Simulation summary

- substitutional Mo on the Si site near the interface of amorphous SiO2 on monolayer MoS2, z = 3.1 Å into a-SiO2 (z = 0 at interface 2), bonding neighbors: 4 O: HSE06+D3(BJ) (remark: one site in one model; one charge is only metastable; includes a wider rearrangement of the stack; the defect moves or rebonds away from this site; not converged with the cell's size; this method missed its lab check) trap energy above the valence band of 1L MoS2, 0/-1 transition 2.89 eV, (0/-1) transition level below the conduction band minimum of monolayer MoS2 -0.77 eV, (0/-1) charge transition level above the VBM of amorphous SiO2 5.65 eV, depth of the (0/-1) defect level below the conduction band edge of amorphous SiO2 1.82 eV
- interstitial oxygen near the interface between amorphous Al2O3 and monolayer MoS2, at a depth of 5.5 Å in amorphous Al2O3 from interface 1, bonded to 2 Al + 1 O for q = +1 and to 3 Al for q = -2: TASK (remark: one site in one model; one charge is only metastable; the glass itself may hold the carrier; the same calculation in HSE06 missed its lab check) trap energy above the valence band of 1L MoS2, +1/0 transition -0.52 eV